formula  case  theory  remark  result
p(2×1)-O/Mo(110) (0.5 ML, threefold hollow)  C atom (bonded to 3 H and C; one of 2 alike) of intact adsorbed ZnEt2, areal coverage of 0.89 per square nanometer  r2SCAN+rVV10  at best metastable, as a reacted form is lower  length of the shortest carbon–hydrogen bond 1.09 angstrom; maximum C–H bond length 1.10 angstrom; d(C–C) 1.52 angstrom; perpendicular height above the outermost heavy atom of the adsorbate-free substrate 2.2 angstrom
(0001) surface of ruthenium with every fcc hollow occupied by one hydrogen atom  C atom (bonded to 3 H and N; one of 8 alike) of intact adsorbed Zr(NMe2)4, areal coverage of 0.99 per square nanometer  r2SCAN+rVV10  partly dissociated, with a bond stretched by over 18%; a bond of the surface opens  length of the shortest carbon–hydrogen bond 1.09 angstrom; maximum C–H bond length 1.10 angstrom; length of the C–N bond 1.45 angstrom; perpendicular height above the outermost heavy atom of the adsorbate-free substrate 3.8 angstrom
α-cristobalite SiO2(101) with 4.9 single silanols per nm²  C atom (in C8H21HfN2O2; bonded to 3 H and N; one of 2 alike) of the adsorbed product of the step O-Hf(NEtMe)3* + glycol → O-Hf(NEtMe)2(OCH2CH2OH)* + HNEtMe (earlier: Hf(NEtMe)4 binds at O-H and loses NEtMe as HNEtMe), coverage 0.61 per nm²  r2SCAN+rVV10  the product may have lower forms  length of the shortest carbon–hydrogen bond 1.09 angstrom; maximum C–H bond length 1.10 angstrom; length of the C–N bond 1.45 angstrom; perpendicular height above the outermost heavy atom of the adsorbate-free substrate 3.9 angstrom
amorphous Al₂O₃ with 7.2 OH groups/nm²  C atom (in C12H31N4W; bonded to 3 H and N; 0.9 Å above the adsorbate-free surface's top heavy atom) of reacted W(NtBu)2(NMe2)2 (turned into C12H31N4W (with H from the slab, on O)), areal coverage of 0.45 per square nanometer  r2SCAN+rVV10  one small patch, and a learned potential made the glass; the surface is metastable, as it has a lower form; other products may be lower  length of the shortest carbon–hydrogen bond 1.09 angstrom; maximum C–H bond length 1.10 angstrom; length of the C–N bond 1.47 angstrom